When a Si vacancy near the interface of SiO2 on relaxed Si0.5Ge0.5(001) (4.9 Å into the Si0.5Ge0.5 from interface 2, at a site bonded to 2 Ge + 2 Si) is calculated with DFT-HSE06 (remark: one site in one model; one charge is only metastable; not converged with the cell's size; this method missed its lab check; includes rebonding), the defect transition level above the valence band of Si0.5Ge0.5 for charge +1 → 0, without lattice relaxation after the transition is 0.19 eV, the Franck-Condon shift in the final state of the +1 → 0 charge transition is 0.45 eV and the mass-weighted distortion ΔQ (+1/0) is 8.8 amu^½ Å.